At the scalar-relativistic r2SCAN level, the Ti–Ag pair (neutral atoms, isolated) (μ < 0 if Ag is δ−, lowest-energy electronic solution found) shows a dipole moment (1.2 Å apart) of -3.13 D, a dipole moment (1.3 Å apart) of -3.50 D, a dipole moment (1.4 Å apart) of -0.49 D, a dipole moment (1.5 Å apart) of -0.86 D, a dipole moment (1.6 Å apart) of -1.19 D and a dipole moment (1.8 Å apart) of -1.68 D.

At the r2SCAN+rVV10//rev-vdW-DF2 level, dissociation of adsorbed Co(PF$_3$) into Co* and PF$_3$* on Co/Si-terminated CoSi(100) (remark: this method puts whole depositions too far uphill; the energy of spin polarization is rev-vdW-DF2's; the slab's lower magnetic state isn't used) shows a reaction energy (each species adsorbed separately) of 0.13 eV.